formula  space group  system  theory  remark  mean dopant-site bond length (CN = 24) [Å]
lanthanum hexaboride  Pm-3m, #221  substitutional Hf impurity at the La site, 1/4 substitution  DFT (r2SCAN)  doubtful: the result may have an error that comes from the set-up or the analysis  3.079